First-principles data

Compound & Symmetry & Case & Method & Remark & Result & measured \\
\hline
MgZnSiO$_{4}$ & Pmc2$_{1}$ & - & GGA-PBEsol & - & calculated largest E$_{g}$ near the Fermi energy 3.510 eV; calculated electronic gap between occupied and empty levels 3.510 eV & - \\
InGa$_{2}$AlAs$_{4}$ & Amm2 & - & HSE & - & calculated largest E$_{g}$ near the Fermi energy 1.236 eV; calculated electronic gap between occupied and empty levels 1.236 eV & - \\
Mg$_{2}$SiO$_{4}$ & Cmc2$_{1}$ & Lu atom occupying a Mg lattice site (4-fold site), site fraction 1/12 & r²SCAN & - & calculated largest E$_{g}$ near the Fermi energy 5.335 eV; calculated electronic gap between occupied and empty levels 0.000 eV & undoped Mg2SiO4 (forsterite, Pnma): band gap = 8.8 eV (298 K, approximate value) \\
Zn$_{7}$S$_{4}$Se$_{3}$ & R3 & Br atom occupying a Se lattice site, site fraction 1/6 & HSE & - & calculated largest E$_{g}$ near the Fermi energy 2.739 eV; calculated electronic gap between occupied and empty levels 0.000 eV & - \\
AlF$_{3}$ & Pm$\bar{3}$m & - & evGW0@r2SCAN & - & calculated largest E$_{g}$ near the Fermi energy 13.07 eV; calculated electronic gap between occupied and empty levels 13.07 eV & AlF3 (R-3c): band gap = 11.0 eV (approximate value) \\
In$_{4}$Al$_{3}$P$_{3}$As$_{4}$ & Cm & Si atom occupying an Al lattice site (site 2 of 3), site fraction 1/9 & HSE & doubtful & calculated largest E$_{g}$ near the Fermi energy 0.591 eV & - \\
β-GaS & - & Ru atom occupying a S lattice site, site fraction 1/16 & r2SCAN+rVV10 & doubtful: the run may have ended in a false, metastable or unconverged electronic or spin state & calculated largest E$_{g}$ near the Fermi energy 0.281 eV; calculated electronic gap between occupied and empty levels 0.000 eV & undoped GaS (P63/mmc): band gap = 2.5 eV \\
CrPS$_{3}$Te & - & Mn atom occupying a Cr lattice site in a sheet, site fraction 1/6 & r²SCAN & doubtful: the moment doesn't fit the electron count, so bands are partly filled on this k-mesh & calculated largest E$_{g}$ near the Fermi energy 0.643 eV; calculated electronic gap between occupied and empty levels 0.000 eV & - \\